RPBE on r²SCAN+rVV10 geometries run on one zirconium atom on an unsupported 1T-phase HfS2 monolayer with one sulfur vacancy on the upper side (remark: the same calculation in r2SCAN+rVV10 missed its lab check; may not be converged) finished: E_TS − E_free atom for penetration through the sheet = -2.75 eV, transition-state energy of through-layer migration, adatom on the pristine layer as reference = 1.87 eV
RPBE-D3(0) on r²SCAN+rVV10 geometries run on isolated H atom on free-standing pristine single-layer 1H-MoS2 (remark: r2SCAN+rVV10 missed the one such barrier measured; partly strain, at r2SCAN+rVV10's lattice constant) finished: TS energy for crossing the sheet (free-atom reference) = 0.25 eV, transition-state energy for crossing the sheet vs. ½ H2 = 2.53 eV
RPBE on r²SCAN+rVV10 geometries run on one Pt atom on free-standing pristine monolayer 1H-WSe2, at 4% biaxial tension (remark: the same calculation in r2SCAN+rVV10 missed its lab check; the top is a crossing of two electronic states) finished: E_TS − E_free atom for penetration through the sheet = -0.67 eV
RPBE on r²SCAN+rVV10 geometries run on one Ta atom on free-standing pristine monolayer 1H-MoS2, at 2% biaxial tension (remark: the same calculation in r2SCAN+rVV10 missed its lab check) finished: E_TS − E_free atom for penetration through the sheet = -1.79 eV
HSE06+rVV10 on r²SCAN+rVV10 geometries run on one Re atom on free-standing monolayer 1H-MoS2 with Re in place of one Mo (remark: the same calculation in r2SCAN+rVV10 missed its lab check) finished: E_TS − E_free atom for penetration through the sheet = -1.17 eV, transition-state energy of through-layer migration, adatom on the pristine layer as reference = 0.15 eV
RPBE-D3(0) on r²SCAN+rVV10 geometries run on one C atom on free-standing graphene with a V_6 pore whose 6 edge carbons are each capped by one H (remark: r2SCAN+rVV10 missed the one such barrier measured; changing places with one of the sheet's atoms may be far easier; partly strain, at r2SCAN+rVV10's lattice constant) finished: TS energy for crossing the sheet (free-atom reference) = -2.07 eV, transmission transition-state energy referenced to the adsorbed atom on the undefected layer = -0.94 eV